Calculated properties

MS2 predicts that the calcium magnesium vanadium oxide CaMg2VO4 in Cmmm (remark: not the ground state; doubtful: it includes the strain energy of another functional's geometry) has a formation energy of -2.67 eV/atom.